ωB97M-V//ωB97X-D3(BJ) predicts that the product complex for the gas-phase ligand-exchange reaction NbCl5 + Zn(C2H5)2 → Nb(C2H5)Cl4 + Zn(C2H5)Cl (spin-zero state) (remark: not checked against measurements) has a H(298 K) − ΣH(free reactants, 298 K) of -120.6 kJ mol⁻¹. r2SCAN+rVV10 predicts that 3-atom W cluster on α-SiO2(101) (cristobalite) with a surface F density of 4.9 nm⁻² (most favorable lying-down configuration) (remark: the flat form isn't level) has a shortest W-W internuclear distance in the cluster of 2.25 Å, a distance to the nearest surface F atom of 2.17 Å, a cluster net charge from Bader analysis of 0.85 e, a net Hirshfeld spin moment of the cluster of 0.0 μB and an E_adh (vs. isolated cluster at its as-adsorbed geometry, positive if bound) of 1.54 eV. HSE06 on r2SCAN+rVV10 geometries predicts that wz-GaN:Zn,Si with 12.5% Zn and 12.5% Si as percentages of all cation sites (zero pressure, single Ga36Zn6Si6N48 SQS realization, uniform (no nucleation or domain walls) switching through the layered hexagonal structure) (remark: not checked against measurements) has a ferroelectric switching barrier of 465.3 meV per formula unit. harmonic transition-state theory on RPBE//rev-vdW-DF2 predicts that surface decomposition of Al(CH3)2ClI* to Al(CH3)2I* + Cl* on the Al termination of Al3Ti(110) (remark: a lower path, on which other bonds change too, may exist) has a log10 k_f(200 °C) in s⁻¹ of 5.2, a log10 k_f(300 °C) in s⁻¹ of 6.5 and a log10 k_f(400 °C) in s⁻¹ of 7.5. HSE06 ΔSCF on r2SCAN+rVV10 geometries predicts that a Si atom (in C5H13O2Si; bonded to 2 O and C, and to Si of the surface) of the adsorbed product of the step Si-H* + Si(nPr)(OMe)3 → Si-Si(nPr)(OMe)2* + MeOH on H-terminated Si(100)-(2×1) (one H per dimer atom) (0.85 nm⁻² coverage) (remark: its lab check passed, but had no case like this; the product may have lower forms) has an E_B(Si 2p3/2) (adsorbate-free surface E_vac = 0, calibrated to one experimental line) of 105.54 eV and a Si 2p3/2 binding energy shift relative to the substrate peak of 1.63 eV. transition-state theory on r2SCAN+rVV10 predicts that the etch step *NbF3 + *F → NbF4(g) (the Nb is an adatom, and takes F from the terrace) on Nb(110) with a terrace F coverage of 7.3 nm⁻² (1.23 nm² slab cell) (remark: not checked against measurements; the products lie above the transition state; the saddle may be that of another motion) has a log10 of the rate constant of the barrier-crossing step at 25 °C, with k in s⁻¹ of 6.8, a log10 of the rate constant of the barrier-crossing step at 250 °C, with k in s⁻¹ of 9.6 and a log10 of the rate constant of the barrier-crossing step at 600 °C, with k in s⁻¹ of 11.1. CCSD(T)//ωB97X-D3(BJ) predicts that the electron-attachment-induced fragmentation of vapor-phase Hf(O)H2 into HfH2⁻ and neutral O (remark: not checked against measurements) has a 0 K thermochemical limit for the reaction of 7.24 eV. r2SCAN+rVV10 gives TiI4 adsorbed on amorphous Si3N4 surface with 4.3 NH2 nm⁻² and 4.3 NH nm⁻² (in-plane cell area 1.16 nm²) (remark: not checked against measurements; one patch of a glass that a learned potential made; the slab has a lower form) an E_ads of the molecule (negative = bound) of -1.28 eV. DFT-PBEsol predicts that Cu in bcc Mo at the Σ = 3 symmetric tilt boundary, GB plane (111), rotation axis [1-10] (solute coverage of one atom per 0.69 nm²) (remark: only its sign in r2SCAN was checked against measurements) has a solute-induced change in the work of separation per solute atom in the Rice-Wang model, lowest-energy site on either fracture surface (negative = embrittling) of -0.32 eV. r2SCAN+rVV10 on r2SCAN geometries predicts that an extra Sb atom in amorphous Al2O3 (charge +1, Fermi level at mid-gap, mean over cells' lowest sites) (remark: not checked against measurements; a learned potential made the glass) has a solution energy relative to bulk Sb of 2.55 eV and an insertion energy relative to an isolated Sb atom of -0.24 eV. DFT-r2SCAN predicts that chlorine substituted for aluminum at the coincidence-site-lattice (CSL) interface of RuAl(110) and Ti(0001) (A = 1.26 nm² per solute, coincidence lattice of 10:18 surface meshes, azimuthal rotation 5.3°, Ti strained by -2.2% and -4.2%) (remark: not checked against measurements; an idealized interface, with no sites tried inside the Ti; the conductor would break within itself first) has a free surface segregation energy, bulk RuAl substitutional site → RuAl fracture surface (negative when surface-bound) of -3.76 eV. ωB97X-D3(BJ) predicts that gaseous SiH3Br (name: bromosilane) has a zero-point energy of 0.710 eV, a min. harmonic vib. freq. of 442 cm-1 and a highest vibrational frequency in the harmonic approximation of 2288 cm-1. RPBE on rescaled r2SCAN geometries gives a substrate-free layer, 0.71 nm thick, parallel to the (0001) plane of WC (P-6m2) (atomic layers: 5, termination: W on both faces) a N(E_F) of 0.313 states/(eV atom). r2SCAN-D4//ωB97X-D3(BJ) predicts that the electron-attachment-induced fragmentation of vapor-phase SiFCl3 into SiCl3⁻ and neutral F (remark: not checked against measurements) has a 0 K thermochemical limit for the reaction of 3.74 eV. scalar-relativistic r2SCAN predicts that the sulfur–antimony neutral-atom pair in isolation (lowest electronic state found, unrestricted calculation) has a net unpaired electron count at an internuclear distance of 0.6 Å of 1, a net unpaired electron count at an internuclear distance of 0.7 Å of 1, a net unpaired electron count at an internuclear distance of 0.8 Å of 1, a net unpaired electron count at an internuclear distance of 0.9 Å of 1, a net unpaired electron count at an internuclear distance of 1 Å of 1 and a net unpaired electron count at an internuclear distance of 1.1 Å of 1. HSE06 ΔSCF on r2SCAN geometries predicts that Mg on B's site in BN (F-43m) (charge -1, atom: B with 4 N at 1.50 to 1.59 Å, 2.6 Å from the defect) (remark: such values missed their lab check, which had only other elements) has a change in boron 1s binding energy from its perfect-crystal value of -0.73 eV. HSE06 on r2SCAN geometries gives a Zn atom (bonded to 4 O at 1.94 to 2.05 Å) in non-crystalline In–Ga–Zn oxide with [In]:[Ga]:[Zn] = 1:3:2 (no defects, quench #4) (remark: such values missed their lab check; a learned potential made the glass; the sign means little, as η is near 1) a C_Q (e²qQ/h) of ⁶⁷Zn of 7.7 MHz. CCSD(T)//ωB97X-D3(BJ) predicts that F⁺ fragment ion production via e⁻ + MoF4Cl2 → MoF3Cl2 + F⁺ + 2e⁻ in the gas phase (remark: not checked against measurements; some of this molecule's thresholds have a large triples correction) has a 0 K thermochemical limit for the reaction of 20.54 eV. DFT-r2SCAN gives the bcc Mo(110) / about 7 Å of melt-quenched MoO2 / hcp Ru(0001) junction (mean of 3 small samples, listed from the bottom up, matched at 14:15 surface cells, strained by up to 1.4%, each crystal's close-packed rows turned from the last one's by 11°) (remark: this method missed its lab check; a learned potential made the glass; the film has reacted with the leads) a lowest unrelaxed work of separation among the cuts of 2.56 J/m² and a relaxed W_sep at the weakest rigid cut of 1.02 J/m². CCSD(T)//ωB97X-D3(BJ) gives the gas-phase dissociative electron attachment e⁻ + SiH3(CH2tBu) → SiH3 + CH2tBu⁻ (remark: not checked against measurements) a 0 K thermochemical limit for the reaction of 3.46 eV. DFT-r2SCAN gives an O atom (neighbours In at 2.12 Å (which has 5 O), In at 2.15 Å (6 O), In at 2.19 Å (5 O), In at 2.20 Å (5 O)) in amorphous In2O3 (defect-free, quenched sample 4) (remark: not checked against measurements; a learned potential made the glass) an initial-state contribution to the O 1s binding energy shift from the average over O atoms in the defect-free film of 0.51 eV. DFT-r2SCAN predicts that Pt on Hf's site in HfZrO4 (Pc) (net spin 0 μB at charge 0 and 1 μB at charge -1) (remark: such barriers missed their lab check, and real ones can be far lower) has a Marcus barrier for electron capture in charge state 0 of 0.11 eV. ωB97M-V/SMD//B3LYP-D4 gives F⁻-induced Ge–H bond scission in the SiGe model cluster GeH(SiH3)F–H in water (3 extra explicit H2O, [etchant] = 1 M, associative pathway) (remark: this method missed its lab check; the change with temperature is unreliable; ωB97M-V's barriers for Ge and SiGe are far above those from measured etch rates) an activation free energy at 80 °C (largest rise from the reactants or any earlier minimum) of 156.8 kJ mol⁻¹ and a base-10 logarithm of the per-bond Eyring rate in s⁻¹ at 80 °C and an etchant concentration of 1 mol L⁻¹ of -10.3. ωB97M-V//ωB97X-D3(BJ) gives gaseous HfH(NMe2) (name: (dimethylamido)hydridohafnium) (remark: the spin-orbit correction may lower a closed shell slightly too much) an energy change on structural relaxation of the cation after vertical ionization of -0.23 eV and a ΔE for anion relaxation from the neutral equilibrium structure of -0.06 eV. optB88-vdW//r2SCAN+rVV10 predicts that the reaction Ru(tmm)(CO)3 → C7H5O3Ru* + H* (by C-H scission; Ru(tmm)(CO)3 = tricarbonyl(trimethylenemethane)ruthenium) at a full inhibitor layer of acetylacetone (enol) (bound by Hacac → C5H7O2* + ½ H2; 2.7 per nm²) on clean Co(0001) surface (in-plane cell area 1.47 nm²) (remark: not checked against measurements; the inhibitors move aside, over an unknown barrier) has an E(adsorbed products) − E(separated reactants) of 0.67 eV. LAK ΔSCF on r2SCAN geometries gives an O atom (neighbours Ga at 1.83 Å (which has 4 O), Zn at 1.93 Å (4 O), Zn at 1.95 Å (4 O)) in low-density amorphous InGaZnO4 (5.24 g/cm³) (no defects, quench #8) (remark: not checked against measurements; a learned potential made the glass) an E_B(O 1s) − ⟨E_B(O 1s, defect-free film)⟩ of 0.06 eV. ωB97M-V//ωB97X-D3(BJ) predicts that O-atom loss on electron ionization of gaseous IrOBr2 (products: IrBr2⁺ + O + 2 e⁻) (remark: not checked against measurements; a ground state's spin is unsure) has a 0 K thermochemical limit for the reaction of 13.80 eV. rev-vdW-DF2 gives trimethylsilyl chloride adsorbed on the bare (100) surface of TiN (intact molecule, surface coverage 0.86 nm^-2) (remark: the same calculation in r2SCAN+rVV10 missed its lab check; at best metastable, as a reacted form is lower in r2SCAN+rVV10) an energy of adsorption, negative when adsorption is favorable of -0.58 eV. DFT-r2SCAN predicts that a free-standing 2.95 nm thick (110) film of RuAl (Pm-3m) (14 atomic layers, with 7.9 F atoms/nm² adsorbed in an ordered layer on the top face, 300 K, current along [1-10]) (remark: not checked against measurements; magnetic here, unlike the bulk, perhaps spuriously; functionals differ widely on its moments) has a Sharvin conductance per unit width of 32.3 G₀/nm, a Sharvin conductance per unit area of 0.848 ×10¹⁵ S/m², a ratio of ballistic conductance per cross-sectional area to that of the bulk of 0.623, a conductivity relative to bulk at the same constant relaxation time of 0.490, a ratio of majority-spin to total ballistic conductance of 48 % and a ballistic conductance ratio G/G_clean (same crystallographic direction) of 0.919. DFT-r2SCAN gives an ordered alloy formed by replacing 1 out of every 8 Al atoms with Be in AlN (P63mc) (wurtzite-type, uncharged Al7BeN8 cell in space group P3m1, [0001] tensile loading with all other stresses relaxed to zero) a transverse strain perpendicular to the loading direction and to [2-1-10] at 1% tensile strain of -0.3 %, a transverse strain perpendicular to the loading direction and to [2-1-10] at 2.5% tensile strain of -0.7 %, a transverse strain perpendicular to the loading direction and to [2-1-10] at 5% tensile strain of -1.2 %, a transverse strain perpendicular to the loading direction and to [2-1-10] at 7.5% tensile strain of -1.5 %, a transverse strain perpendicular to the loading direction and to [2-1-10] at 8.8% tensile strain of -1.7 % and a transverse strain perpendicular to the loading direction and to [2-1-10] at 10% tensile strain of -1.8 %. transition-state theory on r2SCAN+rVV10 (no better than guessing on published processes) predicts that the initial uptake of HfCl4 after the inhibitor 2,2,6,6-tetramethyl-3,5-heptanedione (enol) (100 Pa; a layer with a one-molecule gap in each cell wherever it stays) on bare W(110) surface versus an amorphous Si3N4 surface with 4.3 NH2 per nm² and 4.3 NH per nm² (gas-phase precursor at a pressure of 10 Pa) (remark: this method missed its lab check on sticking probabilities; first steps on ideal surfaces, not a film's selectivity; one patch of a glass that a learned potential made; the slab has a lower form; this approach missed its lab check on selectivity; uptake on Si3N4 may be too high; uptake on W(110) may be too high) has a log10 of the ratio of the uptake rate on W(110) to that on Si3N4 at 150 °C of 0.0, a log10 of the ratio of the uptake rate on W(110) to that on Si3N4 at 250 °C of 0.0 and a log10 of the ratio of the uptake rate on W(110) to that on Si3N4 at 350 °C of 0.0. r2SCAN+rVV10 gives B-doped m-HfO2 (P21/c), 6.25 cat% B, with 1.56% compensating O vacancies (zero external stress, random alloy modelled by one Hf30B2O63 SQS) a mean B charge state from Bader partitioning, positive for electron loss of 2.43 e, a mean Hf charge state from Bader partitioning, positive for electron loss of 2.72 e and a mean O charge state from Bader partitioning, positive for electron loss of -1.37 e.